Simulation summary

PBE0-D3(BJ)//ωB97X-D3(BJ) run on the gas-phase dissociative ionization e⁻ + LaCl2(NHMe) → LaCl2 + NHMe⁺ (rearranged) + 2 e⁻ (remark: not checked against measurements) finished: thermochemical threshold energy at 0 K = 9.89 eV
PBEsol on rescaled r²SCAN geometries run on Ru (elemental ruthenium) (space group No. 194), freestanding 0.7 nm (10-10) film, 6 atomic layers, both faces Ru-terminated and cut 0.78 Å above the next layer, with 8.7 N atoms/nm² adsorbed in an ordered layer on the top face (remark: not checked against measurements) finished: adsorption energy per N atom (against ½ N2, negative if bound, without zero-point energy) = -0.62 eV
r²SCAN molecular dynamics run on (100) surface of silicon, initially bare with p(2×2) buckled dimers, after addition of 10.2 chlorine atoms per square nanometer, one impact of a neutral 25 eV Ar atom, incident along the normal, aimed at a point 0.1 Å from the highest atom, which is Cl, on a line that passes 0.10 Å from Cl 1.0 Å above the top and 1.68 Å from Si at the top, slab at 0 K, depths below the host's highest atom, negative above it (remark: one trajectory, not a mean) finished: kinetic energy of the projectile (at 1.2 fs) = 25.01 eV, kinetic energy of the projectile (at 7.1 fs) = 24.89 eV, kinetic energy of the projectile (at 13.1 fs) = 23.65 eV, kinetic energy of the projectile (at 19.5 fs) = 16.20 eV, kinetic energy of the projectile (at 24.4 fs) = 6.14 eV, kinetic energy of the projectile (at 46.1 fs) = 0.04 eV
transition-state theory with Eckart tunneling on PBE0-D3(BJ)//ωB97X-D3(BJ) run on the gas-phase reaction SiCl3(CH2CH2CH3) + SiF(OH)(OSiH3)2 → SiCl2(CH2CH2CH3)(OSiF(OSiH3)2) + HCl, second reactant: a molecular model of a silanol beside a fluoride; surface modeled: silica (remark: not checked against measurements; part of the path wasn't followed, so the barrier may be higher) finished: log10 of the rate constant in cm³ molecule⁻¹ s⁻¹ (100 °C, high-pressure limit) = -26.0, log10 of the rate constant in cm³ molecule⁻¹ s⁻¹ (200 °C, high-pressure limit) = -24.2, log10 of the rate constant in cm³ molecule⁻¹ s⁻¹ (300 °C, high-pressure limit) = -23.1, log10 of the rate constant in cm³ molecule⁻¹ s⁻¹ (400 °C, high-pressure limit) = -22.2
rev-vdW-DF2 run on H2 on Ir(111) in the presence of preadsorbed EtCp (1.2 ligands/nm²), 1.61 nm² cell finished: H-H bond length within the adsorbate = 0.76 Å
r²SCAN+rVV10 run on Si4O5N2 with an amorphous structure, one NH3 molecule, at one cell's bottleneck, in a ring of 7 Si, 2 N and 5 O atoms, centred 1.79 Å from the nearest atom of the undisturbed glass, closest contact N to Si 1.80 Å, at the transition state (remark: a learned potential made the glass; bonds of the glass change) finished: harmonic wavenumber of the guest with the glass held still (7th highest mode) = 980 cm-1, harmonic wavenumber of the guest with the glass held still (8th highest mode) = 920 cm-1, harmonic wavenumber of the guest with the glass held still (9th highest mode) = 700 cm-1, harmonic wavenumber of the guest with the glass held still (10th highest mode) = 390 cm-1, harmonic wavenumber of the guest with the glass held still (11th highest mode) = 240 cm-1
HSE06 hybrid DFT run on α-Al2O3 (space group R-3c), vacancy of O, net spin 0 μB at charge 0 and 1 μB at charge -1 (remark: one charge is never the lowest (negative U)) finished: mass-weighted displacement ΔQ between the charge states (0/-1) = 3.13 amu^½ Å, largest displacement of an atom between the charge states (0/-1) = 0.47 Å
GGA-PBEsol run on perovskite SrTiO3 with 1 La for Sr and 1 Li for Sr in 4 formula units, lowest arrangement found, stress-free, space group Cm, pseudocubic axes a ≤ b ≤ c (remark: not checked against measurements; omits the quantum motion that keeps real SrTiO3 non-polar; includes local shifts around the defects) finished: mean polar displacement of Ti along a = 0.000 Å, mean polar displacement of Ti along b = 0.120 Å, mean polar displacement of Ti along c = 0.128 Å
harmonic transition-state theory on rev-vdW-DF2 run on elementary step CH3C(CH)CH2* + O* → CH3C(CH)CH* + OH* on Mo(110) (remark: this method missed its lab check on barriers) finished: log10 of the forward rate constant in s⁻¹ (200 °C, per site at unit coverages) = 0.3, log10 of the forward rate constant in s⁻¹ (300 °C, per site at unit coverages) = 2.6, log10 of the forward rate constant in s⁻¹ (400 °C, per site at unit coverages) = 4.1, log10 of the backward rate constant in s⁻¹ (300 °C, per site at unit coverages) = 7.9
RPBE run on 68-degree asymmetric boundary joining the (1 -3 10) and (1 -1 -6) faces of two Os2Al3-type Ru2Al3 grains (remark: not checked against measurements; a lower structure may exist) finished: grain boundary energy = 1.41 J/m²
ωB97X-D3(BJ) run on gaseous TaBr⁺, quartet, cation of: tantalum monobromide finished: Ta-Br distance = 2.316 Å
rev-vdW-DF2 run on the reaction Al(N(CH3)2)(C2H5)* → Al(N(CH3)2)* + C2H5* on Al-terminated γ-TiAl(110) (remark: this method puts whole depositions too far uphill) finished: reaction energy (each species adsorbed separately) = 0.81 eV